NaB3SeO7 in P21/c | r2SCAN | E_form -2.12 eV/atom